Compound	Symmetry	Theory	Remark	Formation energy [eV per atom]
hexagonal Mo$_{3}$Se$_{4}$Te$_{2}$	No. 187	HSE06+D3(BJ)	doubtful: it includes the strain energy of another functional's geometry	-0.56
TiW2AlC2	P63/mmc	r2SCAN meta-GGA	-	-0.47